Within r²SCAN, the F_{O}-Si_{Ge} complex in α-quartz GeO2 in P3_121 (defect charge of +1) is found to have a Bader charge of one Ge atom 4.3 Å from the defect center of 2.54 e, a Bader charge of one O atom 5.1 Å from the defect center of -1.25 e, a Bader charge of one Ge atom 5.2 Å from the defect center of 2.54 e, a Bader charge of one Ge atom 5.3 Å from the defect center of 2.49 e and a Bader charge of one Ge atom 5.4 Å from the defect center of 2.49 e.